{"compound": "Rb₃LuF₆", "space_group": "#15", "method": "r2SCAN", "net magnetic moment μ [μ_B/atom]": 0.00}
{"compound": "Li₂Hg₂Te₃", "space_group": "#119", "method": "r2SCAN+rVV10", "net magnetic moment μ [μ_B/atom]": 0.00}